DFT results

monoclinic hafnium(IV) oxide (space group P2_1/c), Ta(i) defect, charge -2, spin 1/2, about C1 symmetry, nucleus: Hf with 7 O at 2.11 to 2.27 Å, 3.23 Å from the atom with the most spin by HSE06 (remark: hardly checked against measurements for such a metal; this charge is never the stable one; the orbital term is left out, and may be large; the isotropic part lacks core polarization) → isotropic ¹⁷⁷Hf hyperfine coupling a 1.47 MHz, axial ¹⁷⁷Hf hyperfine coupling b (A∥ = a + 2b) 4.06 MHz